DFT results

ωB97M-V//r²SCAN+rVV10 predicts that MoCl5 adsorbed on amorphous SiO2 with 4.1 F per nm² (not dissociated, surface concentration 0.69E14 cm-2) (remark: not checked against measurements; one small patch, and a learned potential made the glass; the surface is metastable, as it has a lower form) has an adsorption energy (negative if bound) of -0.79 eV.